Computed values

compound	space group	system	method	result	experimental value
beta-Sn	-	-	r2SCAN+rVV10	theoretical density 7.27 g/cm^3; atomization energy per atom 3.39 eV per atom; total density of states (TDOS) at EF 0.429 per eV per atom	density 7.3 g/cm³ (white tin (β, body-centred tetragonal)), cohesive energy 3.13 eV per atom
CaBi2O6	P-31m	-	DFT-r2SCAN	theoretical density 6.94 g/cm^3; energy above the convex hull of competing phases 28 meV/atom; atomization energy per atom 4.11 eV per atom	-
NaMn7Ir6As	P4/nmm	-	DFT-r2SCAN	theoretical density 12.32 g/cm^3; energy above the convex hull of competing phases 67 meV/atom; atomization energy per atom 5.07 eV per atom; total density of states (TDOS) at EF 0.45 per eV per atom	-
CuTiVO5	P-1	spin-restricted	DFT-r2SCAN	theoretical density 4.33 g/cm^3; atomization energy per atom 5.85 eV per atom	-
CoAlO3	R3c	-	DFT-r2SCAN	theoretical density 5.24 g/cm^3; energy above the convex hull of competing phases 12 meV/atom; atomization energy per atom 5.67 eV per atom	-
CaCu31	Pm-3m	spin-restricted	DFT-r2SCAN	theoretical density 8.77 g/cm^3; atomization energy per atom 3.80 eV per atom; total density of states (TDOS) at EF 0.319 per eV per atom	-
CaNb2Ga4	I4/mmm	-	DFT-r2SCAN	theoretical density 6.56 g/cm^3; energy above the convex hull of competing phases 92 meV/atom; atomization energy per atom 4.16 eV per atom; total density of states (TDOS) at EF 0.62 per eV per atom	-
InAlSb2	Pna21	-	r2SCAN+rVV10	theoretical density 5.04 g/cm^3; energy above the convex hull of competing phases 7 meV/atom; atomization energy per atom 3.21 eV per atom	-
Sc5Mg2Hf2Ga4B16	R-3m	-	DFT-PBEsol	theoretical density 5.55 g/cm^3; total density of states (TDOS) at EF 0.24 per eV per atom	-
ilmenite-type TiSnO3	-	-	r2SCAN+U+rVV10	theoretical density 4.68 g/cm^3; energy above the convex hull of competing phases 30 meV/atom	-
Ta2FeOsAl2	P21/m	-	DFT-r2SCAN	theoretical density 12.34 g/cm^3; energy above the convex hull of competing phases 30 meV/atom; atomization energy per atom 6.39 eV per atom; total density of states (TDOS) at EF 0.54 per eV per atom	-
fluorite-type MgF2	Fm-3m	-	r2SCAN+rVV10	theoretical density 3.54 g/cm^3; energy above the convex hull of competing phases 154 meV/atom; atomization energy per atom 4.92 eV per atom	MgF2 (P42/mnm): density 3.127 g/cm³ (298 K), cohesive energy 363.7 kcal/mol, or 5.257 eV per atom (298 K)
Mo3N3H	P321	-	DFT-r2SCAN	theoretical density 8.14 g/cm^3; atomization energy per atom 5.19 eV per atom; total density of states (TDOS) at EF 0.39 per eV per atom	-
K2HfGeO5	Cmcm	-	r2SCAN+rVV10	theoretical density 5.27 g/cm^3; atomization energy per atom 5.63 eV per atom	-
BaCu2O4	P4/mnc	-	DFT-r2SCAN	theoretical density 4.94 g/cm^3; energy above the convex hull of competing phases 57 meV/atom; atomization energy per atom 4.42 eV per atom	-
Ti2TaNb2O7(PO4)3	P1	-	DFT-r2SCAN	theoretical density 4.60 g/cm^3; energy above the convex hull of competing phases 43 meV/atom; atomization energy per atom 6.32 eV per atom	-
Ca7Ti8TcO24	Pmm2	-	DFT-r2SCAN	theoretical density 4.27 g/cm^3; atomization energy per atom 6.44 eV per atom	-
AuIn	Fm-3m	-	DFT-r2SCAN	theoretical density 11.32 g/cm^3; atomization energy per atom 3.11 eV per atom; total density of states (TDOS) at EF 0.33 per eV per atom	-
RbGd2AlTa2O10	C2/c	-	r2SCAN+rVV10	theoretical density 7.52 g/cm^3; atomization energy per atom 7.01 eV per atom	-
CuAlTe2	P21/c	-	r2SCAN+rVV10	theoretical density 5.73 g/cm^3; energy above the convex hull of competing phases 116 meV/atom; atomization energy per atom 3.50 eV per atom	CuAlTe2 (chalcopyrite, I-42d): density 5.47 g/cm³ (298 K)
OsO2	P42/mnm	-	DFT-r2SCAN	theoretical density 11.59 g/cm^3; energy above the convex hull of competing phases -33 meV/atom; atomization energy per atom 5.65 eV per atom; total density of states (TDOS) at EF 0.35 per eV per atom	density 11.37 g/cm³ (294.55 K, brown form), cohesive energy 5.47 eV per atom (heats of formation)
Ba12HgPt5O18	C2/m	no spin	DFT-HSE06	theoretical density 8.07 g/cm^3	-
Cs2KNbF6	I4/mmm	-	DFT-r2SCAN	theoretical density 4.28 g/cm^3; energy above the convex hull of competing phases 13 meV/atom; atomization energy per atom 4.45 eV per atom	-
Al15Ti8SbO40	Pm	-	DFT-HSE06	theoretical density 3.85 g/cm^3	-
PdSe	P42/mmc	-	DFT-r2SCAN	theoretical density 7.04 g/cm^3; energy above the convex hull of competing phases 34 meV/atom; atomization energy per atom 3.67 eV per atom; total density of states (TDOS) at EF 0.19 per eV per atom	PdSe (P42/m): density 7.8 g/cm³
Pt3Ge	C2/m	-	DFT-r2SCAN	theoretical density 17.77 g/cm^3; energy above the convex hull of competing phases 3 meV/atom; atomization energy per atom 5.55 eV per atom; total density of states (TDOS) at EF 0.18 per eV per atom	-
V4CoNi3Cu4	P4mm	-	DFT-r2SCAN	theoretical density 8.30 g/cm^3; energy above the convex hull of competing phases 45 meV/atom; atomization energy per atom 4.50 eV per atom; total density of states (TDOS) at EF 0.71 per eV per atom	-
LuYAl2O6	Pmc21	-	DFT-r2SCAN	theoretical density 6.83 g/cm^3; energy above the convex hull of competing phases 8 meV/atom; atomization energy per atom 6.87 eV per atom	-
Mn5O6(TeO3)2	P-1	-	r2SCAN+U+rVV10	theoretical density 4.93 g/cm^3; energy above the convex hull of competing phases 66 meV/atom	-
Zr14Nb3C16O2	P-3m1	-	DFT-r2SCAN	theoretical density 6.70 g/cm^3; energy above the convex hull of competing phases 37 meV/atom; atomization energy per atom 7.62 eV per atom; total density of states (TDOS) at EF 0.20 per eV per atom	-
Sc2Hf14Ga5C10Br	P-6m2	-	DFT-r2SCAN	theoretical density 10.61 g/cm^3; energy above the convex hull of competing phases 26 meV/atom; atomization energy per atom 6.86 eV per atom; total density of states (TDOS) at EF 0.22 per eV per atom	-
Cu3MoAsSe3	R3m	-	DFT-r2SCAN	theoretical density 5.70 g/cm^3; energy above the convex hull of competing phases 10 meV/atom; atomization energy per atom 3.80 eV per atom	-